Relaxed structures from a DFT study of an O vacancy near the interface of SiO2 on relaxed Si0.25Ge0.75(001)

They can include metastable forms and reference structures, such as a clean host or a free molecule. Learned potentials proposed many of the starting structures, and made any amorphous part.

A periodic cell (Ge140H8O143Si132), relaxed in HSE06:
423
Lattice="11.2212 11.2212 0 -11.2212 11.2212 0 0.0683 0.5976 30.4881" pbc="T T T"
O -0.672 5.594 0.072
O -0.604 16.757 0.097
O -0.115 0.326 0.276
O -7.601 11.15 0.375
O -0.073 11.535 0.352
Si 0.972 1.55 0.502
Ge 1.676 7.418 0.463
O -5.828 9.309 0.453
O 5.396 9.296 0.45
O 3.594 11.108 0.453
Ge -4.507 12.405 0.487
Ge 6.678 12.403 0.482
Ge 1.673 18.647 0.458
Si -4.525 6.385 0.722
Si -6.393 16.057 0.749
Si 4.803 16.051 0.716
Si -4.508 17.612 0.739
Si -1.119 10.366 0.821
Si 10.08 10.382 0.777
Si 0.984 12.699 0.808
Si -1.577 4.518 0.886
Si -1.557 15.715 0.896
Si -5.323 8.376 1.706
Si 5.906 8.382 1.714
Si -8.481 11.694 1.672
Si 2.773 11.595 1.817
Ge 2.925 5.833 1.867
Ge -5.513 14.165 1.929
Ge 5.677 14.162 1.918
Ge 2.907 17.044 1.855
Ge 0.107 19.888 1.923
Ge -0.093 3.045 1.983
Ge 0.116 8.64 1.952
Ge -2.858 11.411 2.024
Ge 8.355 11.423 1.998
Ge -0.148 14.255 2.109
Ge -2.895 5.769 2.321
Ge -2.871 16.988 2.321
Ge -9.631 10.096 3.227
Ge 1.473 4.408 3.294
Ge -6.926 7.286 3.257
Ge 4.308 7.29 3.272
Ge -4.156 9.824 3.308
Ge 7.076 9.836 3.307
Ge 1.595 10.024 3.307
Ge 4.176 12.84 3.319
Ge -7.07 12.852 3.268
Ge 1.471 15.633 3.324
Ge -1.464 1.629 3.429
Ge -1.354 7.289 3.417
Ge -1.338 18.523 3.408
Ge -1.503 12.826 3.512
Ge -4.176 15.428 3.58
Ge 7.023 15.425 3.568
Ge -5.644 11.323 4.64
Ge 0.05 0.164 4.697
Si 2.836 3.02 4.734
Ge 0.039 5.783 4.749
Si 2.925 8.632 4.746
Si -8.309 8.674 4.691
Ge 5.604 11.32 4.668
Ge 0.05 11.364 4.734
Ge -5.648 5.768 4.763
Ge 5.585 5.766 4.767
Si -2.738 8.624 4.826
Si 8.492 8.628 4.819
Si 2.838 14.239 4.755
Ge 0.044 17.022 4.76
Si -2.746 2.95 4.937
Si -2.769 14.17 4.987
Ge 1.443 1.607 6.109
Si 4.186 4.379 6.145
Ge -4.156 7.174 6.134
Ge 1.482 7.222 6.106
Ge 7.074 7.18 6.133
Si -6.988 9.993 6.123
Si 4.246 9.989 6.141
Si 9.877 10.007 6.139
Ge 1.445 12.823 6.126
Ge 1.486 18.479 6.088
Si -1.35 4.388 6.178
Si -1.353 9.992 6.157
Ge -4.233 12.715 6.162
Ge 7.027 12.722 6.153
Si -1.346 15.616 6.189
Si 4.189 15.605 6.153
Ge 2.832 5.776 7.55
Ge -5.59 8.61 7.519
Ge 0.033 8.598 7.546
Ge 5.641 8.606 7.53
Ge -8.369 11.39 7.527
Ge 2.859 11.386 7.538
Ge -5.63 14.195 7.534
Ge 5.611 14.197 7.525
Ge 2.832 17.018 7.539
Ge 0.036 19.837 7.54
Ge 0.038 2.992 7.553
Ge -2.753 5.767 7.563
Ge -2.757 11.353 7.56
Ge 8.481 11.357 7.561
Ge 0.038 14.216 7.56
Ge -2.752 16.994 7.569
Ge -1.373 1.589 8.98
Ge 1.448 4.365 8.992
Ge -6.994 7.213 8.962
Ge -1.387 7.203 8.993
Ge 4.228 7.206 8.961
Ge -9.759 9.985 8.987
Ge -4.163 9.958 8.982
Ge 1.462 9.976 8.986
Ge 7.069 9.962 8.981
Ge -7.016 12.815 8.997
Ge -1.383 12.809 8.975
Ge 4.22 12.817 8.991
Ge -4.166 15.56 8.97
Ge 1.452 15.598 8.985
Ge 7.061 15.56 8.974
Ge -1.382 18.436 8.989
Si -2.745 2.974 10.382
Ge 0.001 5.746 10.392
Si -8.363 8.594 10.387
Si -2.788 8.592 10.387
Si 2.859 8.587 10.385
Ge -5.578 11.387 10.388
Ge 0.027 11.384 10.394
Ge 5.651 11.388 10.387
Si -8.376 14.222 10.399
Si -2.752 14.195 10.377
Si 2.853 14.228 10.388
Ge -5.608 16.982 10.364
Ge 0.002 16.974 10.388
Ge 5.616 16.987 10.362
Si -2.783 19.817 10.389
Ge 0.032 22.608 10.404
Si -6.979 9.973 11.743
Si -1.41 9.969 11.724
Si 4.246 9.969 11.735
Si -1.408 21.192 11.729
Si -1.394 4.336 11.771
Ge -4.192 7.187 11.768
Ge 1.456 7.158 11.753
Ge -9.761 12.839 11.799
Ge -4.139 12.824 11.783
Ge 1.461 12.839 11.782
Ge 7.089 12.823 11.786
Si -7.005 15.598 11.758
Si -1.397 15.559 11.76
Si 4.219 15.602 11.754
Ge -4.193 18.407 11.762
Ge 1.455 18.384 11.753
Ge -2.794 5.727 13.143
Ge -0.039 8.551 13.08
Ge -8.312 11.389 13.148
Ge 2.91 11.388 13.133
Ge -2.799 16.945 13.136
Ge -0.041 19.771 13.085
Ge 0.018 3.016 13.224
Ge 2.83 5.718 13.206
Ge -5.638 8.582 13.187
Ge 5.582 8.579 13.183
Ge -2.733 11.366 13.175
Ge 8.491 11.366 13.183
Ge 0.017 14.236 13.209
Ge -5.568 14.28 13.156
Ge 5.659 14.286 13.153
Ge 2.831 16.942 13.202
Ge 1.4 9.96 14.41
Ge 1.393 21.181 14.417
Ge -1.384 7.098 14.55
Ge -1.393 18.312 14.545
Ge 4.13 7.202 14.639
Ge -4.13 9.923 14.574
Ge 7.089 9.916 14.572
Ge -6.884 12.832 14.578
Ge -1.379 12.821 14.629
Ge 4.339 12.83 14.56
Ge 9.843 12.822 14.641
Ge 4.132 18.423 14.638
Ge 1.451 4.348 14.732
Ge 1.445 15.568 14.719
Ge -4.222 15.68 14.677
Ge 7.003 15.684 14.682
Si -2.713 8.529 15.936
Si 2.651 8.607 15.932
Ge 0.097 11.347 15.938
Si -2.725 19.735 15.935
Si 2.648 19.824 15.928
Ge -5.465 11.369 15.992
Ge 5.756 11.371 15.979
Si -8.33 14.097 16.049
Si 2.892 14.098 16.025
Si -2.798 14.236 15.987
Si 8.429 14.242 15.996
Ge 0.088 22.562 15.953
Ge 0.012 5.824 16.139
Ge 5.562 5.921 16.139
Ge 0 17.033 16.129
Ge 5.569 17.152 16.142
Ge -7.452 10.377 17.031
Ge 3.772 10.387 17.026
Si -0.907 9.519 17.103
Si -9.174 12.087 17.123
Si 2.051 12.098 17.111
Si -0.927 20.729 17.103
Si 0.821 7.837 17.279
Si -4.012 12.776 17.346
Si 7.206 12.773 17.338
Si 0.808 19.05 17.255
Si -4.157 7.391 17.439
Si 7.055 7.368 17.442
Si -6.949 15.519 17.39
Si 4.267 15.517 17.368
Ge -1.31 4.207 17.494
Ge -1.32 15.414 17.493
H -0.289 3.164 17.971
H -0.295 14.37 17.962
O -2.812 12.138 18.3
O 8.391 12.122 18.3
O -3.45 6.285 18.387
O -3.475 17.47 18.386
O 3.324 5.083 18.52
O -4.728 8.54 18.479
O 6.484 8.506 18.492
H -7.247 10.021 18.502
H 3.977 10.037 18.497
Si 5.539 13.892 18.53
O 3.297 16.284 18.491
O -1.33 9.961 18.634
Si -5.68 13.886 18.551
O -1.373 21.151 18.635
O -9.365 12.039 18.781
O 1.854 12.062 18.768
O 1.006 7.713 18.932
O 0.99 18.914 18.904
O -6.865 12.823 18.962
O 4.36 12.832 18.964
Si -2.328 5.5 19.238
Si -2.353 16.692 19.244
Si -2.212 11.09 19.377
Si 8.974 11.066 19.378
O 0.899 16.426 19.641
O 0.915 5.227 19.652
Si -8.295 12.812 19.717
Si 2.931 12.81 19.718
O 2.291 3.051 19.85
Si 2.402 4.633 19.774
O -1.265 6.589 19.817
Si 2.394 15.849 19.761
O -1.286 17.787 19.801
O 2.306 14.27 19.896
O -5.037 14.387 19.949
O 6.199 14.415 19.91
Si 0.335 6.697 20.002
Si 6.629 9.132 19.979
Si -4.558 9.158 19.968
O -3.504 10.373 20.042
O 7.666 10.367 20.04
Si 0.316 17.901 19.971
O -3.073 4.816 20.512
O 5.165 9.621 20.503
O -5.994 9.7 20.516
O -1.252 11.834 20.469
O 9.948 11.804 20.464
O -3.098 16.024 20.528
O -4.062 8.011 21.016
Si -4.532 15.456 21.027
Si 6.7 15.489 20.984
O 5.591 16.664 21.049
O 7.141 8.018 21.055
O 2.993 16.386 21.147
O -5.655 16.609 21.146
O 2.981 5.122 21.184
O -8.038 12.227 21.184
O 3.189 12.185 21.167
O 3.983 18.76 21.308
O 0.688 7.112 21.521
O 3.987 7.472 21.481
O 0.673 18.345 21.476
Si 4.234 17.218 21.711
Si 4.209 5.915 21.83
Si -6.774 9.015 21.769
Si 4.418 8.99 21.807
Si 10.56 11.437 21.928
Si -0.664 11.471 21.945
O 3.114 9.829 22.234
O -1.135 9.948 22.171
O -10.271 11.442 22.166
O 0.944 11.486 22.193
O -1.147 21.138 22.153
O -8.048 9.87 22.253
Si 2.55 11.348 22.38
Si -8.664 11.371 22.388
O -4.378 14.681 22.423
O 6.829 14.709 22.377
Si -4.26 7.991 22.625
Si 6.932 8.038 22.664
O -5.65 8.791 22.941
O 5.572 8.891 22.966
O 9.902 12.423 23.017
O -1.35 12.454 23.021
Si 0.513 6.872 23.108
Si 0.515 18.089 23.057
O -4.291 6.475 23.172
O -4.405 17.753 23.225
O 4.231 17.041 23.317
O -0.211 5.47 23.43
O 4.137 5.646 23.427
O -3.043 8.674 23.382
O 8.172 8.682 23.423
O -0.189 16.672 23.375
Si -1.526 9.143 23.501
Si -1.52 20.347 23.496
O -0.443 7.996 23.735
O -0.46 19.178 23.71
O -8.173 11.945 23.821
O 3.089 11.885 23.807
O 1.936 18.189 23.799
O 1.918 6.923 23.888
Si 6.566 14.259 23.898
Si -4.67 14.272 23.952
O -6.074 13.505 24.134
O 5.185 13.452 24.061
O -1.406 3.433 24.311
Si 9.311 13.147 24.329
Si -1.928 13.17 24.346
O 7.701 13.194 24.319
O -1.43 14.681 24.328
O -3.54 13.201 24.38
Si 3.215 17.504 24.489
Si 3.168 6.207 24.606
Si -1.101 16.207 24.625
Si -1.094 4.948 24.676
Si -4.032 5.909 24.671
Si -4.048 17.16 24.693
O -1.526 10.078 24.78
O -4.626 15.649 24.823
O 6.587 15.625 24.787
O -2.442 17.09 24.802
O -1.438 21.289 24.765
O -2.437 5.821 24.889
Si -7.192 12.639 24.913
Si 4.085 12.595 24.871
O 2.808 16.207 25.34
O 3.93 18.587 25.444
O 3.955 7.322 25.467
O 2.714 5.004 25.58
O -4.697 6.971 25.709
O 9.788 12.432 25.702
O -1.414 12.453 25.703
O 3.207 13.643 25.719
O -8.083 13.654 25.798
O -4.669 18.199 25.779
O -6.508 11.573 25.94
O 4.763 11.558 25.932
Si -0.989 10.927 25.998
Si 10.26 10.92 26.004
O -0.27 16.332 25.995
O -0.26 4.998 26.05
O 0.624 10.805 26.114
O 0.651 22.078 26.162
Si -6.029 7.583 26.432
Si 3.23 15.087 26.412
Si 5.195 7.568 26.474
Si 3.179 3.83 26.593
O -5.991 9.153 26.84
O 5.208 9.14 26.877
O -6.56 15.381 27.137
O 4.663 15.416 27.073
Si -6.704 10.57 27.209
Si 4.512 10.574 27.209
O 9.599 10.272 27.331
O -1.634 10.322 27.352
O -8.301 10.394 27.425
O 2.906 10.433 27.367
Si 1.432 11.038 27.5
Si -0.471 5.011 27.642
Si -9.776 11.001 27.568
O 2.197 15.071 27.627
Si -0.493 16.287 27.584
O 5.007 6.698 27.826
O 1.346 12.607 27.82
O 5.013 17.937 27.786
O 2.283 3.725 27.93
O -1.993 16.788 27.947
O -1.971 5.534 27.973
O -9.839 12.546 27.988
O -0.268 14.776 28.156
Si 5.244 16.39 28.216
O 0.578 17.317 28.242
O -0.226 3.53 28.285
O 0.595 6.073 28.262
O 6.804 15.984 28.337
Si -5.972 16.374 28.257
Si 1.19 14.094 28.395
O -4.412 15.973 28.369
O -6.125 11.157 28.622
O 5.041 11.161 28.643
Si 1.185 2.78 28.665
Si -0.911 9.757 28.68
O 0.645 10.238 28.665
Si -0.937 20.933 28.681
O 0.633 21.367 28.675
O -0.857 8.156 28.809
O -0.914 19.338 28.867
Si -3.147 5.426 29.072
Si -3.137 16.655 29.076
Si 0.183 7.083 29.465
Si 0.181 18.29 29.479
O 4.526 16.2 29.649
O -3.679 6.834 29.726
H -3.745 13.557 29.736
H 7.422 13.553 29.718
O -6.688 16.189 29.692
O -3.67 18.056 29.74
O -1.708 10.368 29.937
O 9.474 10.366 29.908
O 1.572 14.066 29.955
O -2.57 4.484 30.275
Si -6.072 11.343 30.255
Si 5.11 11.335 30.279
O -2.536 15.705 30.261
H 2.747 9.034 30.409
H 2.756 20.25 30.403
